Calculated properties

compound  space group  case  functional  remark  γ_surf [J/m^2]
(100)-oriented In3PAsSb surface  Imm2, no. 44  d_slab = 4.4 Å  PBEsol  -  0.44
(100)-oriented MgNi2P surface  Pnma, no. 62  d_slab = 6.4 Å  r2SCAN  doubtful: it includes the strain energy of another functional's geometry  1.52
Y3Al2  P42/mnm  (100) surface, 16.5 Å film  SevenNet-0 (machine-learned potential)  -  0.91
(11-20)-oriented FeCoSi4 surface  R-3m, no. 166  d_slab = 3.8 Å  MACE-MPA-0 (machine-learned potential)  -  1.54
TiMoSi2  Pmn21  (100) surface, 7.9 Å film  SevenNet-l3i5 (machine-learned potential)  -  1.58
(001)-oriented rocksalt InN surface  -  d_slab = 11.6 Å  PET-MAD-S 1.6 (machine-learned potential)  -  0.95
WSiC2  P3m1  (11-20) surface, 4.6 Å film  r2SCAN  doubtful: it includes the strain energy of another functional's geometry  2.15
(11-20)-oriented NiAs-type CrSb surface  -  d_slab = 4.0 Å  PET-OMat-S (machine-learned potential)  -  0.73